DFT results

formula & space group & system & functional & remark & result \\
\hline
Ba$_3$In$_5$ & No. 194 & gallium at the indium position (Ga$_{\mathrm{In}}$) (3-fold site), 1 of 20 replaced & HSE06 & - & D(E) averaged from about 0.4 eV below to about 0.4 eV above E$_F$ 0.421 states/eV per atom \\
YScCu2 & P4/mmm & (110) surface, 4.7 Å film & LDA & - & computed energy band gap 0.0 eV \\
Ti$_2$InS & No. 166 & hafnium at the titanium position (Hf$_{\mathrm{Ti}}$), 1 of 14 replaced & r2SCAN & - & ΔE$_{sub}$ 0.2 eV \\
Zr$_2$V$_3$Ir & No. 194 & (10$\bar{1}$0)-oriented surface, 13.3 Å thin film & HSE12s & doubtful: it includes the strain energy of another functional's geometry & specific surface energy 2.5 J/m^2 \\
Cd2SeTe & P4/nmm & (100) surface, 8.3 Å film & LDA & doubtful: it includes the strain energy of another functional's geometry & specific surface energy 0.2 J/m^2 \\
TiWO$_3$ & No. 12 & (100)-oriented surface, 5.2 Å thin film & SCAN+rVV10 & - & electron work function 4.7 eV \\
Cd2Mg5ZnTe8 & Amm2 & - & HSE06 & - & average bond length from Mg to its 4 closest atoms 2.792 angstrom \\
TiNi$_5$ & - & (010)-oriented film, thickness ≈ 10 Å & BEEF-vdW & - & computed energy band gap 0.0 eV \\